{"compound": "Ti-Nb-Mo-Fe compound Ti₄NbMo₃Fe₄", "space_group": "P2/m", "method": "r²SCAN", "atomic volume [Å³ per atom]": 14.6}
{"compound": "Ag-Al compound AgAl₃", "space_group": "P4/nmm", "system": "(101) face, 11.3 Å thick film", "method": "r²SCAN", "E_vac − EF [eV]": 4.27}
{"compound": "InBN₂ (110) surface", "space_group": "I4̄2d", "system": "7.9 Å thick film", "method": "HSE06", "VBM depth below vacuum [eV]": 5.53}
{"compound": "Sc-Hf-Pd compound Sc₃HfPd₄", "space_group": "R3̄m", "system": "(112̄0) face, 9.3 Å thick film", "method": "PBEsol", "surface energy per unit area [J/m^2]": 1.39}
{"compound": "VPd5Au2", "space_group": "I4/mmm", "system": "neutral V vacancy, 32-atom cell", "method": "r²SCAN", "mean outward relaxation of the nearest neighbours around the defect [angstrom]": 0.018, "max. displacement of host atoms [angstrom]": 0.067}
{"compound": "strontium palladium phosphide (SrPdP)", "space_group": "P6₃/mmc", "system": "(112̄0) face, 10.2 Å thick film", "method": "r²SCAN+SOC", "remark": "doubtful: it includes the strain energy of another functional's geometry", "surface energy per unit area [J/m^2]": 1.13}
{"compound": "Sr-Pd-In compound SrPd₂In", "space_group": "R3̄m", "system": "V_Pd⁰ defect, simulation box of 32 atoms", "method": "BEEF-vdW", "DOS within ~0.4 eV of EF [states/eV per atom]": 0.485}
{"compound": "SnHgS2", "space_group": "P-3m1", "system": "(11-20) surface, 9.1 Å film", "method": "r²SCAN", "calculated min. direct gap [eV]": 0.691}